Computed values

| crystal | system | theory | remark | result |
|---|---|---|---|---|
| As dangling bond (backed by one As, one Ga and one In) with added O near the interface of Al₂O₃ on As-terminated In₀.₅Ga₀.₅As(001) | 0.9 Å below the upper Al₂O₃/As-terminated In₀.₅Ga₀.₅As(001) interface (interface 1), in the In₀.₅Ga₀.₅As | HSE06 | one site in one model; the site was built around H, so may be tight; a lower structure may be missing; the passivant also bonds to other atoms; not checked against measurements | E_bind of O (isolated-atom reference, positive = stable against loss of the atom), same charge +1 with and without the atom 4.57 eV; E_bind of O (isolated-atom reference, positive = stable against loss of the atom), same charge -1 with and without the atom 5.46 eV; binding energy relative to an isolated O atom with the Fermi level at midgap of In₀.₅Ga₀.₅As (positive = bound) 5.46 eV |
| a Si dangling bond (backed by three O) with added O near the interface of SiO2 on Si0.75Ge0.25(001) strained to Si | 3.6 Å into the amorphous SiO2 from interface 2 | HISS | one site in one model; the site was built around H, so may be tight; a lower structure may be missing; the passivant also bonds to other atoms; not checked against measurements | E_bind of O (isolated-atom reference, positive = stable against loss of the atom), same charge -1 with and without the atom 7.21 eV; energy gain upon attaching an isolated oxygen atom with the electron chemical potential at the VBM of Si₀.₇₅Ge₀.₂₅ 5.21 eV; binding energy relative to an isolated O atom with the Fermi level at midgap of Si₀.₇₅Ge₀.₂₅ (positive = bound) 5.81 eV; energy gain on capture of a neutral O atom from vacuum (Fermi level at the Si₀.₇₅Ge₀.₂₅ conduction-band minimum, positive if exothermic) 6.39 eV |
| regular Si-Si bond site with oxygen added near the interface between SiO₂ and a (001)-oriented Si substrate (model 2) | depth in Si = 1.9 Å, relative to interface 1 | r²SCAN | one site in one model; not checked against measurements | E_bind of O (isolated-atom reference, positive = stable against loss of the atom), same charge 0 with and without the atom 7.54 eV; E_bind (isolated O atom reference, E_F = E_VBM(Si), > 0 if bound) 7.54 eV; binding energy referenced to a single O atom in vacuum (Fermi level midway between the Si VBM and CBM, positive for exothermic binding) 7.54 eV; binding energy referenced to a single O atom in vacuum (n-type limit with E_F at the Si CBM, positive for exothermic binding) 7.54 eV |
| N vacancy with added O near the interface of SiO2 on Si3N4 (model 2) | at a depth of 0.0 Å in amorphous Si₃N₄ from interface 1 | r²SCAN | one site in one model; its rebonding leaves an atom further out short of a bond; not checked against measurements | E_bind of O (isolated-atom reference, positive = stable against loss of the atom), same charge +1 with and without the atom 8.10 eV; O binding energy with E_F at the valence band edge of a-Si₃N₄ (free-atom reference, positive = bound) 8.10 eV |